First-principles data

* MgO(100)/InGaAs2(001) [zincblende (100)] heterostructure: r2SCAN+rVV10 with HSE06 band edges VBM of MgO relative to InGaAs2 -3.21 eV, CBM of MgO relative to InGaAs2 2.93 eV
* Ga0.875In0.125N/Ga0.5Al0.5N interface, strained to GaN (10−10): HSE06+SOC (remark: this method failed a lab check: barrier for holes) VBM of Ga0.875In0.125N relative to Ga0.5Al0.5N 0.421 eV
* ZrTa2C2 (R-3m): DFT (r2SCAN) ΔH_f -0.83 eV atom⁻¹
* MgS2 (Pa-3): DFT (r2SCAN) net spin moment 0.00 μB per atom
* Ta(110)/YOF(0001) (rhombohedral oxyfluoride type) stack: r2SCAN+rVV10 (remark: this method failed a lab check: a work of adhesion's change between two substrates) interfacial work of separation 0.620 J/m2, min(W_sep, 2γ_metal) 0.620 J/m2, wetting angle 142 °
* PtSTe/MoSTe heterobilayer: r2SCAN+rVV10 interfacial binding energy (E_b) 16.2 meV Å⁻², d_interlayer 3.90 Å, potential step due to the interface dipole 0.120 eV
* NbAu2(10-10) deposited on cubic ZnS(110): r2SCAN+rVV10 with HSE06 band edges (remark: this method failed a lab check: a barrier's change between two metals on one substrate) φ_Bn 1.33 eV, φ_Bp 2.08 eV
* tetragonal ZrO2(101) on NiBr2(0001): r2SCAN+rVV10 interfacial work of separation 0.379 J/m2, shortest nearest-neighbour distance across the interface 3.28 Å, interface dipole potential step ΔV 0.442 eV
* In3ClF2 (P2_13): r2SCAN+rVV10 mean atomic volume 23.1 Å^3/atom
* ZnSe(110) on Bi12SiO20(110): r2SCAN+rVV10 interfacial work of separation 0.483 J/m2, shortest nearest-neighbour distance across the interface 1.92 Å, interface dipole potential step ΔV 0.812 eV
* CaF2(111) on rhombohedral MoS2(0001): r2SCAN+rVV10 interfacial work of separation 0.248 J/m2, shortest nearest-neighbour distance across the interface 3.08 Å, interface dipole potential step ΔV 0.127 eV
* MgZr3N (Pm-3m): DFT (r2SCAN) mean atomic volume 18.4 Å^3/atom
* TaPtBe (Pnma): DFT (r2SCAN) calculated bandgap energy 0.00 eV
* SnS2(0001) on Cs2SnCl6(111): r2SCAN+rVV10 interfacial work of separation 0.240 J/m2, shortest nearest-neighbour distance across the interface 3.71 Å, interface dipole potential step ΔV 0.220 eV
* TaNiAl (Cmcm), partner: sapphire(0001): DFT (PBEsol) PBEsol work of adhesion on sapphire(0001) 2.49 J/m2, PBEsol-calculated wetting ratio on (0001)-oriented sapphire 0.51
* In(001) on MgSb2O6(100): r2SCAN+rVV10 shortest nearest-neighbour distance across the interface 2.19 Å, interface dipole potential step ΔV -2.25 eV